| Crystal | Space group | Functional | Calculated bandgap energy [eV] |
|---|---|---|---|
| InGeS3 | C2/m | HSE06+D3(BJ) | 1.4 |